Computed values

initially bare monoclinic HfO2(-111), then modified (O replaced by S: 6.9 per nm²), recoil ejection of Hf from the surface, kick along the outward normal to the Hf atom, which has 5 Hf-S bonds to the surface and lies 1.21 Å below the highest atom, 1.31 nm² cell at 0 K / r²SCAN (remark: not checked against measurements) / frozen-atom removal energy (to take neutral Hf far away with every atom frozen): 16.43 eV